{"formula": "Al₃Sc", "sg": "Pm3̄m, No. 221", "case": "randomly distributed substitutional Cl on Al sites, c = 12.0/100 per lattice site, or 16% relative to Al sites only", "xc": "PBEsol", "remark": "many defects may have changed form on relaxing", "d_min(Cl–Cl) [Å]": 2.88, "d_min(Cl–Sc) [Å]": 2.46, "d_min(Cl–Al) [Å]": 2.24, "d_min(Sc–Sc) [Å]": 3.58, "d_min(Sc–Al) [Å]": 2.75, "d_min(Al–Al) [Å]": 2.61}